First-principles data

Crystal & Space group & Case & Functional & Result \\
\hline
SrCa$_{5}$O$_{6}$ & C2/m, #12 & -0.5% biaxial strain in the (001) plane & r²SCAN & lowest optical phonon at the zone centre (negative if imaginary) 155.2 cm⁻¹; mean electronic relative permittivity 3.530; long-wavelength refractive index (mean over directions) 1.879 \\
In$_{4}$N$_{3}$As & Pm, #6 & on the lattice of In4N3P & r²SCAN & lowest optical phonon at the zone centre (negative if imaginary) 46.20 cm⁻¹ \\